CaPd2Ga3 (P6/mmm), Al substituting for Ga, 1 in 18
functional: HSE06 hybrid DFT
density of states N(E) averaged over approximately E_F ± 0.4 eV: 0.351 states/eV per atom

triclinic ordered Hf0.5Ti2.5N2 (P-1), sulfur substitutional on nitrogen (next to 1 Hf and 5 Ti), 1 in 12
functional: DFT (PBEsol)
density of states N(E) averaged over approximately E_F ± 0.4 eV: 0.597 states/eV per atom

tetragonal GaGeMn (P4/nmm), mercury substitutional on gallium, 1 in 8
functional: DFT (PBEsol)
density of states N(E) averaged over approximately E_F ± 0.4 eV: 0.574 states/eV per atom
spin polarisation in the vicinity of the Fermi level: -30.86 %
total magnetization of the cell: 14.62 μ_B
maximum local spin moment: 2.009 μ_B

rhombohedral Al2IrLa (R3m), nickel substitutional on iridium, 1 in 16
functional: r2SCAN meta-GGA
density of states N(E) averaged over approximately E_F ± 0.4 eV: 0.645 states/eV per atom

orthorhombic AlPd2 (Pnma)
functional: v2-sregTM
density of states N(E) averaged over approximately E_F ± 0.4 eV: 0.370 states/eV per atom

Ta3W3Mo2 (Amm2), Sc substituting for Ta (next to 2 Mo, 2 Ta and 4 W), 1 in 12
functional: r2SCAN+SOC
density of states N(E) averaged over approximately E_F ± 0.4 eV: 0.638 states/eV per atom

orthorhombic Si3Zr5 (Fmmm), hafnium substitutional on zirconium (14-fold site), 1 in 20
functional: r2SCAN+SOC
density of states N(E) averaged over approximately E_F ± 0.4 eV: 0.904 states/eV per atom

tetragonal Ag6InSb (P4/mmm)
functional: DFT (PBEsol)
density of states N(E) averaged over approximately E_F ± 0.4 eV: 0.273 states/eV per atom

Ru3PtGa4 (R-3m), neutral Ru vacancy (14-fold site), 32-atom cell
functional: r2SCAN meta-GGA
density of states N(E) averaged over approximately E_F ± 0.4 eV: 0.362 states/eV per atom

CuTi2Te4 (I41/amd), Hf substituting for Ti, 1 in 8
functional: DFT (PBEsol)
density of states N(E) averaged over approximately E_F ± 0.4 eV: 0.630 states/eV per atom
spin polarisation in the vicinity of the Fermi level: 16.49 %
total magnetization of the cell: 1.936 μ_B
maximum local spin moment: 0.301 μ_B

orthorhombic ordered Ba0.5Sr0.5FeRhP2 (C222)
functional: HSE06 hybrid DFT
density of states N(E) averaged over approximately E_F ± 0.4 eV: 0.257 states/eV per atom
shear modulus (VRH average): 60.84 GPa
polycrystalline Young's modulus (Hill): 151.6 GPa
maximum zone-centre vibrational frequency of the computational cell: 448.1 1/cm
energy of mixing ΔE_mix (reference states: BaFeRhP2 and SrFeRhP2, both in space group I-4m2): 6.742 meV/atom
Poisson's ratio (Voigt–Reuss–Hill average): 0.246

tetragonal GaNi2O4 (I4_1/amd)
functional: DFT (PBEsol)
density of states N(E) averaged over approximately E_F ± 0.4 eV: 0.468 states/eV per atom
spin polarisation in the vicinity of the Fermi level: 85.96 %
maximum local spin moment: 1.176 μ_B

cubic Ca8N4P (F-43m)
functional: r2SCAN+rVV10
remark: doubtful: the average over energy may be far from the value at the Fermi level itself, and can even change the other way
density of states N(E) averaged over approximately E_F ± 0.4 eV: 0.197 states/eV per atom

Ti2CO (I41/amd), N substituting for C, 1 in 8
functional: OFR2
density of states N(E) averaged over approximately E_F ± 0.4 eV: 0.396 states/eV per atom

monoclinic BiMoTi4 (C2/m), antimony substitutional on bismuth, 1 in 6
functional: HSE06 hybrid DFT
density of states N(E) averaged over approximately E_F ± 0.4 eV: 0.475 states/eV per atom

trigonal Hf2Se3Te3Ti (P3m1), neutral tellurium vacancy (site 1 of 3), 36-atom cell
functional: rVV10
density of states N(E) averaged over approximately E_F ± 0.4 eV: 0.408 states/eV per atom

tetragonal Rh5SiZr (P4/mmm), silver substitutional on rhodium (11-fold site), 1 in 20
functional: r2SCAN meta-GGA
density of states N(E) averaged over approximately E_F ± 0.4 eV: 0.769 states/eV per atom

rhombohedral CSV2 (R-3m)
functional: r2SCAN+D3(BJ)
density of states N(E) averaged over approximately E_F ± 0.4 eV: 0.648 states/eV per atom

Mg3RuPd2Sn3 (P-62m), Ga substituting for Sn, 1 in 9
functional: DFT (PBEsol)
density of states N(E) averaged over approximately E_F ± 0.4 eV: 0.412 states/eV per atom

cubic CFe3Sn (Pm-3m), arsenic substitutional on tin, 1 in 8
functional: HSE06 hybrid DFT
density of states N(E) averaged over approximately E_F ± 0.4 eV: 0.193 states/eV per atom

tetragonal Cu3SbSe4 (I-42m), niobium substitutional on antimony, 1 in 4
functional: DFT (PBEsol)
density of states N(E) averaged over approximately E_F ± 0.4 eV: 0.372 states/eV per atom

TiVSn2S8 (C2/m)
functional: DFT (PBEsol)
density of states N(E) averaged over approximately E_F ± 0.4 eV: 0.404 states/eV per atom
spin polarisation in the vicinity of the Fermi level: 38.36 %
maximum local spin moment: 0.838 μ_B

monoclinic P2Pd8Sb (C2/m)
functional: HSE06 hybrid DFT
density of states N(E) averaged over approximately E_F ± 0.4 eV: 0.287 states/eV per atom

tetragonal F6MgNaRb2 (I4/mmm)
functional: DFT (PBEsol)
density of states N(E) averaged over approximately E_F ± 0.4 eV: 1.430 states/eV per atom